Compound	Space group	System	Theory	First-shell B bond distance (max.) [Å]	Mean transverse strain ε_trans [%]
B4CoFe3	Imm2, #44	uniaxial strain ε = +0.5% along [100]	DFT (PBE)	1.805	-0.151